Simulation summary

We ran LDA on IrIn4 [Im-3m] (in the CoIn4 lattice) and found that its density of states within about 0.2 eV of the Fermi energy is 0.715 states/eV per atom. We ran WC on Ni5Si [C2/m] (in the Cu5Si lattice) and found that its density of states within about 0.2 eV of the Fermi energy is 1.305 states/eV per atom, its spin polarization P close to the Fermi level is -38.43 % and its maximum site-projected spin moment is 0.276 μB. When PdPt4Ni3 [I4/mmm] is calculated with PBEsol, the density of states within about 0.2 eV of the Fermi energy is 1.496 states/eV per atom, the spin polarization P close to the Fermi level is -34.74 % and the maximum site-projected spin moment is 0.726 μB. When Co2Cu5 [R-3m] is calculated with LDA, the density of states within about 0.2 eV of the Fermi energy is 0.531 states/eV per atom, the spin polarization P close to the Fermi level is -37.32 % and the maximum site-projected spin moment is 1.558 μB. When CaMgSb [I4/mmm] (uniaxially strained by -2% along [001]) is calculated with r²SCAN, the density of states within about 0.2 eV of the Fermi energy is 0.209 states/eV per atom, the energy difference ΔE with respect to the unstrained lattice is 3.385 meV per atom and the axial stress under uniaxial loading (tensile positive) is -2.023 GPa. We ran LDA on Ti2Sn [P6_3/mmc] (ε_biax = +1.2% in the (10-10) plane) and found that its density of states within about 0.2 eV of the Fermi energy is 0.602 states/eV per atom, its energy difference ΔE with respect to the unstrained lattice is 3.650 meV per atom and its direction-averaged in-plane stress σip (positive for tension) is 2.690 GPa. When face-centered tetragonal indium is calculated with PBEsol+SOC, the density of states within about 0.2 eV of the Fermi energy is 0.454 states/eV per atom and the mean magnitude of the group velocity on the Fermi surface is 14.85 10⁵ m/s. When MnRhCoSi [F-43m] is calculated with LDA, the density of states within about 0.2 eV of the Fermi energy is 0.407 states/eV per atom, the mean magnitude of the group velocity on the Fermi surface is 4.341 10⁵ m/s, the spin polarization P close to the Fermi level is 28.87 %, the maximum site-projected spin moment is 3.136 μB, the MCA energy (positive for easy-axis anisotropy) is 0.000 meV per atom and the MAE per unit volume (positive for easy-axis anisotropy) is 0.000 MJ/m³. We ran r²SCAN on Zr4PbSiN2 [P2/m] and found that its density of states within about 0.2 eV of the Fermi energy is 0.384 states/eV per atom, its Hill shear modulus is 64.04 GPa, its E_VRH is 167.7 GPa, its Poisson's ratio νH in the Hill approximation is 0.309, its polycrystalline longitudinal sound velocity is 5.490 km/s and its polycrystalline transverse sound velocity is 2.887 km/s. We ran HSE06 on Hf6HgBi2 [P-62m] (in the Hf6ZnBi2 lattice) and found that its density of states within about 0.2 eV of the Fermi energy is 0.417 states/eV per atom. When TiZn2Al5 [C2/m] (ε_biax = -2% in the (010) plane) is calculated with HSE06, the density of states within about 0.2 eV of the Fermi energy is 0.247 states/eV per atom, the energy difference ΔE with respect to the unstrained lattice is 7.392 meV per atom and the direction-averaged in-plane stress σip (positive for tension) is -3.894 GPa. When IrSn2 [Fm-3m] is calculated with OFR2, the density of states within about 0.2 eV of the Fermi energy is 0.442 states/eV per atom and the mean magnitude of the group velocity on the Fermi surface is 7.532 10⁵ m/s. When YCo2Si2 [I4/mmm] (at 20 GPa) is calculated with OFR2, the density of states within about 0.2 eV of the Fermi energy is 0.455 states/eV per atom. We ran HSE06 on PbGeSi [P-3m1] (+2.4% biaxial strain in the (0001) plane, other dimensions held) and found that its density of states within about 0.2 eV of the Fermi energy is 0.390 states/eV per atom, its energy difference ΔE with respect to the unstrained lattice is 8.566 meV per atom and its direction-averaged in-plane stress σip (positive for tension) is 1.970 GPa. We ran HSE06 on MnRu2In3 [P4/mmm] (in the MnCo2In3 lattice) and found that its density of states within about 0.2 eV of the Fermi energy is 0.430 states/eV per atom, its spin polarization P close to the Fermi level is -36.29 % and its maximum site-projected spin moment is 3.771 μB. When TiWAlC [P-6m2] (+1% uniaxial strain along [1-100]) is calculated with PBEsol, the density of states within about 0.2 eV of the Fermi energy is 0.526 states/eV per atom, the energy difference ΔE with respect to the unstrained lattice is 1.121 meV per atom and the axial stress under uniaxial loading (tensile positive) is 2.914 GPa. When RhCoAl [Fmmm] is calculated with PBEsol, the density of states within about 0.2 eV of the Fermi energy is 0.794 states/eV per atom, the spin polarization P close to the Fermi level is -37.40 % and the maximum site-projected spin moment is 1.637 μB. When Au6InSb [Pmm2] (+3% uniaxial deformation along [100], cell otherwise fixed) is calculated with HSE06 (remark: doubtful: the k-mesh, or the interpolation on it, may be too coarse), the density of states within about 0.2 eV of the Fermi energy is 0.266 states/eV per atom. We ran PBEsol+SOC on HfTiVTe6 [P3m1] (+1.6% biaxial strain in the (0001) plane) and found that its density of states within about 0.2 eV of the Fermi energy is 0.611 states/eV per atom, its maximum site-projected spin moment is 1.505 μB and its maximum absolute local orbital moment is 0.038 μB. When LaPdCuZn [R3m] is calculated with mBEEF, the density of states within about 0.2 eV of the Fermi energy is 0.569 states/eV per atom and the mean magnitude of the group velocity on the Fermi surface is 5.224 10⁵ m/s. When Mn3Fe3Co2Pd2 [P4mm] is calculated with BEEF-vdW, the density of states within about 0.2 eV of the Fermi energy is 0.857 states/eV per atom, the spin polarization P close to the Fermi level is -20.59 % and the maximum site-projected spin moment is 3.611 μB. When MoPt2-type VNi2 (strained +1.5% in shear between [010] and [100]) is calculated with PBEsol, the density of states within about 0.2 eV of the Fermi energy is 0.857 states/eV per atom, the mean magnitude of the group velocity on the Fermi surface is 3.492 10⁵ m/s, the energy difference ΔE with respect to the unstrained lattice is 1.139 meV per atom and the shear stress is 2.202 GPa. We ran PBEsol on Mo4HfSiN2 [P-6m2] and found that its density of states within about 0.2 eV of the Fermi energy is 0.761 states/eV per atom, its Hill shear modulus is 32.29 GPa, its E_VRH is 92.27 GPa, its second-order elastic constant C11 is 242.6 GPa, its second-order elastic constant C12 is 193.7 GPa and its second-order elastic constant C13 is 184.2 GPa. We ran optB88-vdW on Ti2IrPtCu2Al2 [P-4m2] and found that its density of states within about 0.2 eV of the Fermi energy is 0.638 states/eV per atom.